Computed values

We ran HSE06 on r2SCAN geometries on the P vacancy at the In core of the perfect 60° dislocation in InP (F-43m) (Burgers vector 1/2⟨110⟩, line along ⟨110⟩, glide plane (111), core structure: glide set, with a 5/7 ring and a single period, one defect per 16.7 Å of line) (remark: the same calculation in r2SCAN missed its lab check in Si; includes the potential of a charged line, which depends on the cell) and found that its defect–dislocation binding energy at E$_{F}$ = E$_{V}$ + 0.24 eV, positive for attraction is 0.93 eV and its defect–dislocation binding energy at E$_{F}$ = E$_{V}$ + 1.2 eV, positive for attraction is 1.78 eV.
We ran HSE06 on r2SCAN geometries on H_i at the 90° Si-core Shockley partial in SiC (silicon carbide) (F$\bar{4}$3m) (Burgers vector 1/6⟨112⟩, line along ⟨110⟩, glide plane (111), core structure: glide set, with the double-period reconstruction, one defect per 12.3 Å of line) (remark: the same calculation in r2SCAN missed its lab check in Si) and found that its binding energy to the dislocation in charge state +1 (positive = attractive) is 1.37 eV and its binding energy to the dislocation in charge state -1 (positive = attractive) is 0.75 eV.